First-principles data

Formula, Space group, System, Theory, Remark, E_f [eV atom⁻¹]
scandium sesquitelluride, Fddd, -, LAK, doubtful: it includes the strain energy of another functional's geometry, -1.3
La2Pd6B, R-3m, -, SevenNet-0 (machine-learned potential), doubtful: it relaxed to a cell whose proportions differ from the given one's by over 8%, -0.8
Au2 Bi1 Sr2, P4/mbm, -, GGA-PBEsol, -, -0.7
As2 Bi1 Lu3 Sb1 Y1, Pm, -, r²SCAN, -, -1.4
Al1 Cu1 Ni1 Zr1, P-6m2, -, GGA-PBEsol, -, -0.5
In1 K1 Te2, I4/mcm, -, LDA, -, -0.7
Cr1 Rh2, Cmcm, -, MACE-MPA-0 (machine-learned potential), -, -0.1
Br2 H1 K1, I4/mcm, -, r²SCAN, -, -1.2
Sb1 Sn1 Te3, P2_1/m, "atomically thin sheet, 1 monolayer", GGA-PBEsol, doubtful: it includes the strain energy of another functional's geometry, -0.1
La3 O3 Se1, R-3, -, GGA-PBEsol, -, -3.1
Ag2 Bi1 O3, Pnn2, -, LDA, doubtful: it includes the strain energy of another functional's geometry, -0.7
Ti3TaIn2C2, P3m1, -, r2SCAN+SOC, doubtful: it includes the strain energy of another functional's geometry, -0.8
B5 C1 Mo4 Sc4, P1, -, LDA, doubtful: it includes the strain energy of another functional's geometry, -0.3
Ru4 Ta1 Ti3, P4/mmm, -, GGA-PBEsol, -, -0.7
Al1 As3 Ga2, C2, -, rSCAN, doubtful: it includes the strain energy of another functional's geometry, -0.5
Ga4 La1 Ni1 Ru2, R-3m, -, HSE, doubtful: it includes the strain energy of another functional's geometry, -0.5